formula; case; method; remark; net charge on the attacked B by Bader partitioning [e]; Bader effective charge of the departing O atom [e]; AIM charge on the nitrogen atom from the reactant molecule [e]; transferred-H Bader charge [e]
Si₂₈B₆P₄O₇₅ glass (a borophosphosilicate with Si, B and P in the atomic proportions 14:3:2); reaction B-O + NH3 → B-NH2 + H-O of one molecule with one B-O bond, transition state of attack on B bonded to 3 O at one representative 1.36 Å bond, leaving O bonded to 1 B and 1 Si, 127° bond angle at that O; r2SCAN+rVV10; the glass is a bond-switching model; 2.41; -1.52; -1.52; 0.62